formula, space group, system, method, remark, result
tetragonal ZnIn2GeN4(001) surface, #121, -, r2SCAN, may be polar, surface formation energy 2.26 J/m2
hexagonal Sc2InSe, #194, neutral missing selenium atom (v_{Se}), r2SCAN, -, change in total cell magnetization due to one vacancy 0.00 Bohr magnetons
tetragonal barium squarate, #140, -, r2SCAN+rVV10, -, E_f -1.29 eV/atom
tetragonal Nd2Bi, #139, -, r2SCAN+rVV10, -, E_f -0.87 eV/atom
rhombohedral In2Ti5N3(01-12) surface, #166, -, RPBE, -, N adsorption energy (RPBE) -1.00 eV
trigonal Fe2Co3Ge(01-11) surface, #164, -, r2SCAN, -, surface formation energy 2.39 J/m2
rock-salt YBi, Fm-3m, -, r2SCAN+rVV10, -, density 7.94 g cm⁻³; formation energy with respect to competing phases -265 meV per atom; cohesive energy per atom 4.59 eV/atom; density of states at the Fermi level 0.11 per eV per atom
Mg2In2S5, P-3m1, -, r2SCAN, -, bulk modulus K 31 GPa
cubic Fe3Ni2N, #213, -, r2SCAN+rVV10, -, magnetization M 1.57 Bohr magnetons per atom
tetragonal Ti3Si, #86, -, r2SCAN, -, elongation of the Wulff shape 1; degree of flatness of the equilibrium particle shape 1; fractional area of the dominant set of symmetry-equivalent faces on the Wulff polyhedron 24 %; mean surface energy of the equilibrium morphology 2.076 J/m2; 5 nm particle formation energy -0.264 eV/atom; Wadell sphericity of the Wulff polyhedron 0.97
hexagonal Zr5ZnPb3(0001) surface, #193, -, r2SCAN, "on (0001), with the saddle 0.84 eV below the gas", "E_a(H2O(g) dissociative adsorption, r2SCAN) 0.00 eV"
rhombohedral Li3Mg5PbBi3, #160, -, r2SCAN, -, volume 26.2 A^3/atom